Computed values

Formula & Case & Theory & Remark & Result \\
\hline
the aqueous cleavage of the Zr-O bond of Zr(OH)3-OZr(OH)3 (a cluster model of ZrO2) by acid hydrolysis with H3O⁺ & 3 further explicit waters, etchant at 1 mol/L, hydrolysis & PBE0-D3(BJ)/SMD//B3LYP-D4 & this method missed its lab check; includes the metal's uptake of water; the metal may hold too few waters; forms with a further bridge, which can be much lower, were left out & free energy of the pre-reaction complex with respect to the isolated reactants at 25 °C -77.4 kJ/mol; relative Gibbs free energy of the Zr–O cleavage TS at 25 °C (separated reactants = 0) -33.3 kJ/mol \\
the aqueous cleavage of the Si-Si bond of SiH(SiH3)2-SiH3 (a cluster model of silicon) by OH⁻ & 1 further explicit water, etchant at 1 mol/L, associative path & ωB97M-V/SMD//B3LYP-D4 & this method missed its lab check; with so few waters the separated reactants lie too high, so the etchant seems too reactive & free energy of the pre-reaction complex with respect to the isolated reactants at 25 °C 27.5 kJ/mol; Gibbs free energy change at 25 °C from the separated reactants to transition state 1 (Si-O bond-forming step) 32.1 kJ/mol; free energy of intermediate 1 (adduct) at 25 °C with respect to the separated reactants 7.1 kJ/mol; Gibbs free energy of TS2 (Si–Si bond cleavage) relative to the separated reactants at 25 °C 24.4 kJ/mol; G(INT2) − G(separated reactants) at 25 °C (bond broken, new group on the center) 15.5 kJ/mol; Gibbs free energy change at 25 °C from the isolated reactants to the third transition state (transfer of hydrogen) 19.1 kJ/mol \\
the aqueous cleavage of the Mo-O bond of MoO2(OH)-OMoO2OH (a cluster model of MoO3) by HF2⁻ & no further explicit waters, etchant at 1 mol/L, a path on which the metal first binds the new group & ωB97M-V/C-PCM//B3LYP-D4 & this method missed its lab check; includes the metal's uptake of water; the metal may hold too few waters; with so few waters the separated reactants lie too high, so the etchant seems too reactive; forms with a further bridge, which can be much lower, were left out & free energy of the pre-reaction complex with respect to the isolated reactants at 25 °C -27.7 kJ/mol; Gibbs free energy change at 25 °C from the separated reactants to transition state 1 (Mo-F bond-forming step) -24.9 kJ/mol; ΔG of the intermediate vs. separated reactants (bond intact, new ligand other than H2O on the metal, 25 °C) -39.7 kJ/mol; Gibbs energy of the second transition state relative to the separated reactants (Mo-F forms, Mo-O breaks and H transfer, 25 °C) -44.8 kJ/mol; relative free energy of the product complex (PC) at 25 °C, with the sum of the isolated reactants set to zero -55.6 kJ/mol \\
aqueous-phase oxidation of SiH-Si at its Si-Si bond (corner site, H-passivated Si10 cluster, (111) model) by ClO⁻ & 1 M etchant, +3 explicit H2O, multi-step oxidation & LC-ωPBE-D3(BJ)/SMD//B3LYP-D4 & this method missed its lab check & free energy of the pre-reaction complex with respect to the isolated reactants at 25 °C 28.9 kJ/mol; Gibbs free energy change at 25 °C from the separated reactants to transition state 1 (Si-O bond-forming step) 54.0 kJ/mol; Gibbs free energy of the intermediate (bond intact) relative to the separated reactants at 25 °C 53.0 kJ/mol; Gibbs energy of the second transition state relative to the separated reactants (Si-O forms, Si-Si breaks and O-Cl breaks, 25 °C) 89.7 kJ/mol; relative free energy of the product complex (PC) at 25 °C, with the sum of the isolated reactants set to zero -399.8 kJ/mol \\